- Np2NSb (R-3m), (11-20) surface, 8.3 Å film: LDA E_vac − EF 3.24 eV
- Y₅PtTe₄ (Fmmm), scandium substitutional on yttrium (next to 6 Te), 1 in 15: r²SCAN (remark: doubtful: the cell, or its vacuum, may be too small for this result) average distance from the dopant site to its 6 nearest neighbors 3.038 Å
- YCd₇Se₈ (Fmm2), close pair: GGA-PBEsol (remark: doubtful) pairwise interaction energy ΔE_int (positive = repulsive) 0.908 eV
- NaAcPb₂S₄ (I4/mmm): BEEF-vdW (remark: doubtful: it includes the strain energy of another functional's geometry) ΔHf -1.29 eV/atom
- Ba2TaS2Se2 (I4/mmm), (100) surface, 11.9 Å film: r2SCAN+SOC average DOS within approximately ±0.2 eV of the Fermi level 0.393 states/eV per atom
- (11-20) Ag₃Cu surface (R-3m), 5.6 Å film: r²SCAN average DOS within approximately ±0.2 eV of the Fermi level 0.353 states/eV per atom
- Sr₂SnO₄ (Cmce), titanium substitutional on tin, 1 in 4: PET-OMat-S (machine-learned potential) substitution energy -4.46 eV
- Cu3Au-type Ni₃Sn: MS-PBEl average DOS within approximately ±0.4 eV of the Fermi level 0.733 states/eV per atom